Q: What does HSE06 give for N3O16Zr4P2HF10 (P1)?
A: The calculated min. direct gap is 4.19 eV and the calculated band gap including spin-orbit coupling is 4.18 eV.

Task: estimate the r2SCANh result for V3Mg4O7 (R-3).
Answer: calculated min. direct gap 3.05 eV, ρ 4.52 g/cm^3 and decomposition energy ΔEd (compound minus competing phases) -16 meV/atom